W [Im-3m], periodically ordered alloy containing 1 Mg_W per 16 W lattice sites, neutral W15Mg cell of symmetry Pm-3m, in tension along [100], other stresses relaxed / r2SCAN (remark: not checked against measurements; earlier instabilities weren't tested) / ideal tensile strength (first peak of the true stress) 27.9 GPa / engineering tensile strain at the peak stress 15 % / change in the ideal tensile strength from the pure host's -13.7 %